| Compound | System | Functional | Remark | Minimum Al–O bond length [Å] | Distance from Al to its farthest bonded O neighbor [Å] | Al–O bond length to the adsorbate [Å] |
|---|---|---|---|---|---|---|
| amorphous Al2O3 with 7.2 OH per nm² | surface Al atom (bonded to 5 O, and to O of the adsorbate; 1.9 Å below the adsorbate-free surface's top heavy atom) beside intact adsorbed Hf(OEt)4, coverage 0.45 per nm² | r2SCAN+rVV10 | one small patch, and a learned potential made the glass; the surface is metastable, as it has a lower form; a bond of the surface opens | 1.83 | 2.22 | 1.84 |